DFT results

| Formula | Case | Theory | Remark | Result |
|---|---|---|---|---|
| bare W(110) | C atom (bonded to H, 2 C and Ru, and to W of the surface; one of 2 alike) of intact adsorbed Ru(EtCp)2, coverage 0.88 per nm² | PBEsol ΔSCF on r2SCAN+rVV10 geometries | its lab check passed, but had no case like this; partly dissociated, with a bond stretched by over 18% | core-level C 1s binding energy (from the Fermi level, calibrated to one measured line) 284.62 eV |
| short-circuited Al(111)/wurtzite Al0.67Sc0.33N(0001)/Al(111) capacitor | 8 cation planes thick, ordered alloy with zigzag chains of the rarer cation, fcc Al strained to fit the film, abrupt single-domain model, with 1/3 O added for each outermost cation at its top interface, polarized away from the top interface | r2SCAN+rVV10 | not checked against measurements; an electrode reconstructed | out-of-plane polarization in the film's middle as a share of the bulk's 94 % |